Computed values

When a Si vacancy (V_Si) near the interface of SiO2 with the polar basal faces of 4H-SiC (C-coordinated site (CN = 4) in 4H-SiC, d = 1.3 Å from interface 2, (000-1) C face in contact with SiO2) is calculated with HSE06 (remark: one site in one model; a metastable level; the defect moves or rebonds away from this site; this method missed its lab check), the transition level above valence band of 4H-SiC (+1/0) is 2.62 eV, the transition level below conduction band of 4H-SiC (+1/0) is 0.51 eV, the transition level above valence band of amorphous SiO2 (+1/0) is 4.99 eV, the transition level below conduction band of amorphous SiO2 (+1/0) is 2.48 eV, the transition level above valence band of 4H-SiC (0/-1) is 2.48 eV and the transition level below conduction band of 4H-SiC (0/-1) is 0.66 eV.